Simulation summary

- LuCu2Si2 (space group I4/mmm), (100) surface, 5.8 Å film: r²SCAN+SOC γ_surf 1.82 J/m²
- MgGa2SiN4 (space group I-42m), (100) facet, d_slab = 11.4 Å: r2SCAN γ_surf 3.51 J/m²
- Pt7Ag6 (space group R-3m), (10-11) facet, d_slab = 13.5 Å: HISS (remark: doubtful: it includes the strain energy of another functional's geometry) γ_surf 1.34 J/m²
- Au8In (space group C2/m), (100) facet, d_slab = 12.9 Å: r2SCAN γ_surf 0.97 J/m²
- LaRhP (space group I41md), (110) facet, d_slab = 4.3 Å: optB88-vdW (remark: doubtful: it includes the strain energy of another functional's geometry) γ_surf 1.29 J/m²
- La2AlSi (space group P21/m), (010) facet, d_slab = 12.2 Å: r2SCAN γ_surf 0.99 J/m²
- Y3C (space group R-3m), (11-20) facet, d_slab = 5.3 Å: PBEsol γ_surf 1.31 J/m²
- RbKSe5 (space group Cm), (010) surface, 16.8 Å film: HISS (remark: doubtful: it includes the strain energy of another functional's geometry) γ_surf 0.16 J/m²
- ScGe2 (space group Cmcm), (100) facet, d_slab = 7.7 Å: optB86b-vdW (remark: doubtful: it includes the strain energy of another functional's geometry) γ_surf 1.56 J/m²
- CsRbPdSe2 (space group Imm2), (100) facet, d_slab = 11.5 Å: r²SCAN+SOC (remark: doubtful: it includes the strain energy of another functional's geometry) γ_surf 0.64 J/m²
- Ag3Cu (space group P-6m2), (11-20) facet, d_slab = 4.2 Å: HSEsol (remark: doubtful: it includes the strain energy of another functional's geometry) γ_surf 1.16 J/m²
- Au2Al (space group Pnma), (100) facet, d_slab = 13.6 Å: PBEsol γ_surf 1.33 J/m²